Q: What does r²SCAN give for an O atom (bonded to 4 Zn; 3.27 Å from the defect) at interstitial H (charge -1; as H on metal; nearest metals Zn at 1.6 Å, In at 2.1 Å, Zn at 2.6 Å, Zn at 3.2 Å and Zn at 3.2 Å) in a-InZnO (In:Zn = 1:5) (remark: not checked against measurements; a learned potential made the glass; usually not the lowest form at this charge; without the cell's charged background, about 0.2 eV higher per unit of positive charge; with the core hole its sign may differ)?
A: The initial-state ΔBE(O 1s) vs. the O mean in the defect-free film is 0.16 eV and the initial-state contribution to the O 1s binding energy shift, referenced to the same atom with no defect present is -0.17 eV.

Task: estimate the ωB97M-V//ωB97X-D3(BJ) result for the gas-phase dissociative ionization e⁻ + SiMe(SH) → SiMe⁺ + SH + 2 e⁻ (remark: not checked against measurements).
Answer: thermodynamic threshold (T = 0 K) 10.64 eV

Task: estimate the LDA result for rutile-structured TiO₂ with 2 aluminum substituted for titanium and 1 missing oxygen atom per 16 formula units (P1 configuration, lowest in energy of those found, (100) film with biaxial strain η = +1%, ideal rutile setting, single domain at T = 0 K and constant strain) (remark: the same calculation in r2SCAN+rVV10 missed its lab check; the rutile cell can't hold a distortion that may lower it; the cell is polar, so this may be a frozen ferroelectric's response; undoped rutile TiO2 comes out much too soft).
Answer: lowest principal static k-value 66.4, second-largest eigenvalue of the total (electronic + ionic) dielectric tensor 122 and static dielectric constant κ along the highest-permittivity principal axis 830

Task: estimate the r2SCAN-D4//ωB97X-D3(BJ) result for the gas-phase dissociation AsH2(NHMe) → AsH(NHMe) + H (remark: not checked against measurements).
Answer: BDE at 0 K 2.78 eV

Task: estimate the r2SCAN-D4//ωB97X-D3(BJ) result for the gas-phase dissociation Se(OH) → Se + OH (remark: not checked against measurements).
Answer: BDE at 0 K 2.85 eV

Q: What does HSE06 ΔSCF on r2SCAN+rVV10 geometries give for a Ni atom (in C10H10Ni; bonded to 8 C) of reacted NiCp2 (inserted into a surface Si-Si bond) on hydrogen-passivated Si(100)-2×1 surface with a single H on every dimer atom (surface coverage 0.85 nm⁻²) (remark: not checked against measurements; other products may be lower; less sure for a transition metal in a compound)?
A: The Ni 2p3/2 core-level shift with respect to Ni bound to 4 C atoms in gaseous Ni(CO)₄ is -3.13 eV.

Q: What does r2SCAN-D4/SMD//B3LYP-D4 with no outer waters give for the aqueous conversion of [Cd(C2H4NO2)(H2O)4]⁺ (octahedral, singlet, ligand bound by 1 amine N and 1 carboxyl O) to [Cd(C2H4NO2)(H2O)5]⁺ (octahedral, singlet, ligand bound by 1 amine N) (balanced by liquid water; ligand, in any protonation state: glycinate) (remark: not checked against measurements)?
A: The standard Gibbs free energy change at 25 °C is 24.9 kJ/mol.

Task: estimate the ωB97X-D3(BJ) result for gaseous Lu(OH)3 (name: trihydroxolutetium).
Answer: ZPE 1.010 eV, ω_min (harmonic) 62 cm⁻¹ and highest harmonic vibrational frequency 4030 cm⁻¹